According to r²SCAN, hexagonal ZrBeSi (zirconium beryllium silicide) (P6_3/mmc) has a rigidity modulus of 123 GPa, a Young's modulus of 288 GPa, a transverse contraction ratio of 0.17, a ρ_calc of 4.89 g/cm3, an incompressibility K of 144 GPa and an elastic anisotropy (universal index) of 0.12. As measured, it has a density of 4.95 g/cm³ (filled NiAs type, X-ray diffraction).
At the r²SCAN level, the 121Sb Mössbauer spectrum of Nb2Rh2GaSb (I-42d) shows a Sb IS vs. InSb of 2.69 mm/s, an e²qQ for Sb of -0.75 mm/s, a principal EFG component V_zz at the Sb site of 1.72 ×10²¹ V/m² and an electric field gradient asymmetry η at the antimony nucleus of 0.00.
At the r²SCAN level, Hf3Mo2Ga3 (P63/mcm) shows an avg. Im ε_inter for λ from 800 to 2500 nm of 32.
According to r²SCAN+rVV10, C30H30Gd2N2O16 (P-1) has a hole mass along an axis tilted 5° from [01−1] of 5.7 m0 and a hole mass along an axis tilted 8° from [011] of 34 m0.
At the r²SCAN level, hexagonal Sc-Ag-In compound ScAgIn (P-6m2) shows an In 5p orbital occupancy per atom of 2.8 and a centre of gravity of the occupied In 5p states with respect to the Fermi energy of -2.50 eV.
According to r²SCAN, rhombohedral RaTcF6 (radium technetium fluoride) (R-3m) has an in-plane electron effective mass m*_ab of 32 m0.
At the r²SCAN level, orthorhombic Ti4SiN2 (Cmcm) shows a C_abs/V of a small sphere in water (400–700 nm) of 16 μm²/μm³ and a C_abs/V of a small sphere in water (700–1350 nm) of 5.3 μm²/μm³.
At the r²SCAN+rVV10 level, CeBr2Cl (Cmcm) shows a magnetic moment of 0.00 μ_B/atom.
According to r²SCAN, tetragonal Ca-Pd-Au compound Ca5PdAu4 (P4/mmm) has a colour parameter L* of 78, an a* of 5, a CIELAB b* (+ yellow, − blue) of 6 and a chroma in the CIE L*a*b* colour space of 8.
At the r²SCAN+U shifted to the HSE06 gap level, monoclinic LiCr2F6 (lithium chromium fluoride) (Pc) shows a calculated absorption edge offset above E_g of 0.03 eV, a direct-transition absorption onset at α = 10 × 10⁴ cm⁻¹ of 2.66 eV, a direct optical absorption coefficient α at λ = 589 nm of 0.00 per μm and an ideal solar cell efficiency for a 0.5 μm thick absorber with direct absorption only of 8.6 %.
At the r²SCAN level, monoclinic ScMo2O7F (P2/c) shows an unsigned quadrupole coupling constant (QCC) of Mo of 5.48 MHz, a highest nuclear quadrupole resonance frequency of molybdenum of 1.51 MHz, a principal EFG component V_zz at the F site of 5.91 ×10²¹ V/m² and an electric field gradient asymmetry η at the fluorine nucleus of 0.03.
According to r²SCAN, orthorhombic Mn-Pd-Pt compound Mn2PdPt5 (Pbam) has a Mn 3d orbital occupancy per atom of 5.5, a centre of gravity of the occupied Mn 3d states with respect to the Fermi energy of -2.82 eV, a Pd 4d orbital occupancy per atom of 9.3, a centre of gravity of the occupied Pd 4d states with respect to the Fermi energy of -3.06 eV, a Pt 5d orbital occupancy per atom of 9.0 and a centre of gravity of the occupied Pt 5d states with respect to the Fermi energy of -3.36 eV.
At the r²SCAN level, monoclinic Tl2Rh2US6 (thallium rhodium uranium sulfide) (C2/m) shows a mean Tl Bader volume of 30.2 Å³, a mean Rh Bader volume of 14.2 Å³, a mean U Bader volume of 18.7 Å³ and a mean S Bader volume of 23.9 Å³.
At the r²SCAN+rVV10 level, triclinic C28H22N4 (P-1) shows an energy separation ΔE to the next valence band of 0.84 eV.
According to r²SCAN, tetragonal Y-Tl-In compound Y4TlIn3 (P4/mmm) has a Fermi-level DOS projected onto Y 4d orbitals (per eV per Y atom) of 0.74, a Fermi-level DOS projected onto Tl 6s orbitals (per eV per Tl atom) of 0.073, a Fermi-level DOS projected onto Tl 6p orbitals (per eV per Tl atom) of 0.27, a Fermi-level DOS projected onto In 5s orbitals (per eV per In atom) of 0.056 and a Fermi-level DOS projected onto In 5p orbitals (per eV per In atom) of 0.20.
According to r²SCAN, orthorhombic Ni4Ge3Te (Pmm2) has a volume per atom of 14.8 A^3/atom.
At the HSE level, MnPdTe4 (C2/m) shows a calculated energy band gap of 0.00 eV.
According to r²SCAN, tetragonal Zn2SiSe4 (I-42m) has a r2SCAN E_g w/o SOC of 2.58 eV.
At the r²SCAN level, hexagonal Zr-Al compound Zr4Al3 (P6/mmm) shows a mean Zr Bader volume of 19.1 Å³ and a mean Al Bader volume of 20.6 Å³.
According to r²SCAN, tetragonal Ba-Zn-Al compound BaZn9Al4 (I4/mcm) has a volume per atom of 17.0 A^3/atom.
At the r²SCAN+U level, monoclinic Mg2Nb2MoO8 (magnesium niobium molybdenum oxide) (C2/c) shows a conduction-band effective mass of 6.40 m0.
According to r²SCAN, hexagonal Ti4CuSnN2 (titanium copper tin nitride) (P-6m2) has a nearest-neighbour Ti–N distance of 2.09 Å, a nearest-neighbour Ti–Cu distance of 2.68 Å and a nearest-neighbour Ti–Sn distance of 2.91 Å.
At the r²SCAN level, monoclinic Ca2PdInO6 (calcium palladium indium oxide) (P2_1/c) shows a Pd 4d orbital occupancy per atom of 7.7, a centre of gravity of the occupied Pd 4d states with respect to the Fermi energy of -4.02 eV, an In 5s orbital occupancy per atom of 0.5, a centre of gravity of the occupied In 5s states with respect to the Fermi energy of -5.27 eV, an In 5p orbital occupancy per atom of 0.7 and a centre of gravity of the occupied In 5p states with respect to the Fermi energy of -3.34 eV.
According to r²SCAN, monoclinic NiSiAsP2 (Cm) has a principal EFG component V_zz at the As site of 11.2 ×10²¹ V/m², an electric field gradient asymmetry η at the arsenic nucleus of 0.11, an unsigned quadrupole coupling constant (QCC) of As of 84.6 MHz and a highest nuclear quadrupole resonance frequency of arsenic of 42.4 MHz.
At the r²SCAN level, ScHfCo4 (F-43m) shows a shortest Co–Co bond length of 2.43 Å, a nearest-neighbour Hf–Co distance of 2.85 Å and a nearest-neighbour Sc–Co distance of 2.85 Å.
At the r²SCAN level, orthorhombic Y-Pd-Al compound Y2Pd2Al (Immm) shows an unscreened Drude ħω_p of 4.20 eV, a lowest principal unscreened plasma frequency of 2.79 eV, a lowest plasmon excitation energy of 12.54 eV, a −ε_1/ε_2 at 633 nm of 0.68, an opaque-surface solar absorptance α_sol of 38 % and a visible light transmission (VLT) through a 10 nm film of 40 %.
At the r²SCAN+U level, La2CoRhO6 (C2/m) shows a Bader partial charge averaged over La sites of 2.15 e, a Bader partial charge averaged over Co sites of 1.46 e, a Bader partial charge averaged over Rh sites of 1.55 e and a Bader partial charge averaged over O sites of -1.22 e.
According to HSE, triclinic Na3MgHP2O8 (P-1) has a calculated smallest direct band-gap energy E_g,dir of 6.94 eV and a calculated band gap including spin-orbit coupling of 6.94 eV.
At the r²SCAN level, Y2Cu4Ge3Si (P-4m2) shows an interband imaginary permittivity ε″ at 0.5 eV of 60, an interband imaginary permittivity ε″ at 0.75 eV of 35, an interband imaginary permittivity ε″ at 1 eV of 24, an interband imaginary permittivity ε″ at 1.25 eV of 18, an interband imaginary permittivity ε″ at 1.5 eV of 19 and an interband imaginary permittivity ε″ at 2 eV of 18.
At the r²SCAN level, La2Au15Sn2 (R-3m) shows a colour parameter L* of 77, an a* of 4, a CIELAB b* (+ yellow, − blue) of 2 and a chroma in the CIE L*a*b* colour space of 5.
According to r²SCAN+rVV10, tetragonal ordered Cs0.5Na0.5Br (P4/nmm) has a Cs 5p orbital occupancy per atom of 6.0, a barycentre of the filled part of the Cs 5p band referenced to the valence band edge E_v of -6.58 eV, a Br 4p orbital occupancy per atom of 5.8 and a barycentre of the filled part of the Br 4p band referenced to the valence band edge E_v of -0.67 eV.
At the r²SCAN level, Ba4Ge2O (P21/m) shows a principal EFG component V_zz at the O site of -1.11 ×10²¹ V/m², an electric field gradient asymmetry η at the oxygen nucleus of 0.28, an unsigned quadrupole coupling constant (QCC) of O of 0.690 MHz and a highest nuclear quadrupole resonance frequency of oxygen of 0.204 MHz.